Calculated properties

Formula; Functional; Remark; Result
Pd2Si/InGaAs2(001) metal-semiconductor junction; r²SCAN with HSE06 band edges; "this method failed a lab check: a barrier's change between two contacts on one III–V crystal; this method failed a lab check: a barrier's change between two nitrides or other such compounds on Si or Ge"; "n-type barrier height -0.0101 eV; p-type barrier height 0.529 eV"
Sr-terminated SrHfO3(101) (orthorhombic perovskite type)/CoAl(110) interface; r²SCAN+rVV10; this method failed a lab check: a work of adhesion's change between two substrates; "ideal work of separation 1.42 J m⁻²; metal–substrate work of adhesion Wa (not exceeding 2σ_metal) 1.42 J m⁻²; equilibrium contact angle 118 °"
hexagonal Cr2AlC(0001)/scheelite-type HfGeO4(001) interface, lattice match 2; r²SCAN+rVV10; -; "shortest interatomic distance across the interface 1.96 Å; interfacial dipole 0.154 eV"
orthorhombic Cu3Sn(100)/orthorhombic PbCl2(001); r²SCAN+rVV10 with HSE06 band edges; this method failed a lab check: a barrier's change between two metals on one substrate; "n-type barrier height 1.32 eV; p-type barrier height 2.93 eV"
WC-terminated W2C(110) (ζ-Fe2N type)/W(110) interface; r²SCAN+rVV10; -; "ideal work of separation 5.15 J m⁻²; metal–substrate work of adhesion Wa (not exceeding 2σ_metal) 5.15 J m⁻²; equilibrium contact angle 71.5 °; interfacial separation 1.50 Å"
Cmmm Ta5B6(111) on I4/mmm ZrH2(101); r²SCAN+rVV10; -; "ideal work of separation 3.27 J m⁻²; shortest interatomic distance across the interface 1.91 Å; work function of the film minus that of the substrate 0.539 eV"
orthorhombic CuTe(001)/orthorhombic Ca3VN3(010) interface, lattice match 2; r²SCAN+rVV10; -; "shortest interatomic distance across the interface 3.26 Å; interfacial dipole 2.09 eV"
orthorhombic CsCuO(110)/tetragonal NaMgAs(001) interface, lattice match 2; r²SCAN+rVV10; -; "ideal work of separation 0.329 J m⁻²; shortest interatomic distance across the interface 2.27 Å; interfacial dipole -1.58 eV"